DFT results

* Ca<sub>2</sub>Pt<sub>2</sub>Al (Immm), under uniaxial strain of +1.5% in the [001] direction, other dimensions fixed: BLYP density of states N(E) averaged over approximately E<sub>F</sub> ± 0.2 eV 0.435 states/eV per atom, E(ε) − E(0) 1.670 meV per atom, uniaxial stress (tension positive) 1.422 GPa
* LaLi<sub>3</sub>Al<sub>2</sub> (P6/mmm): HSE06 (remark: doubtful: the cells may differ in a second way, such as a distortion that only some of them made, so their differences needn't come from the stated change) density of states N(E) averaged over approximately E<sub>F</sub> ± 0.2 eV 0.507 states/eV per atom
* W<sub>4</sub>Ru<sub>5</sub>Ag (C2/m), with the lattice vectors of Nb<sub>4</sub>Ru<sub>5</sub>Ag: HSE06 density of states N(E) averaged over approximately E<sub>F</sub> ± 0.2 eV 0.473 states/eV per atom
* Al5N3PAs (R3m), on the lattice of Ga5N3PAs: LDA (remark: doubtful) density of states N(E) averaged over approximately E<sub>F</sub> ± 0.2 eV 0.082 states/eV per atom